DFT results

[HSE06 on r2SCAN geometries] amorphous InGaZnO4 quenched at 3 K/ps, H atom (neighbours Zn at 1.83 Å (which has 4 O); nearest O at 2.16 and 2.39 Å) with the most spin in its sphere at interstitial H (charge 0; as H on metal; nearest metals Zn at 1.8 Å, Ga at 2.2 Å, Zn at 2.4 Å, Zn at 2.6 Å and Ga at 2.7 Å) (remark: a learned potential made the glass; this form is never the stable one in HSE06): isotropic hyperfine constant A_iso of ¹H = 1031 MHz, smallest-magnitude eigenvalue of the ¹H hyperfine matrix = 1027 MHz, ¹H hyperfine coupling tensor principal component (intermediate in magnitude) = 1031 MHz, principal ¹H hyperfine coupling constant of greatest magnitude = 1035 MHz